Mg4LaGa3 intermetallic (P4/mmm), neutral antisite Ga on the Mg sublattice, 32-atom cell, from the pure elements by PET-OMAD-S (machine-learned potential) => defect formation enthalpy ΔH_f -0.1 eV
C3N2Zr5 (R-3m), neutral Zr-site vacancy (site 2 of 3), 40-atom cell, from the pure elements by OFR2 (remark: doubtful: it includes the strain energy of another functional's geometry) => defect formation enthalpy ΔH_f 6.0 eV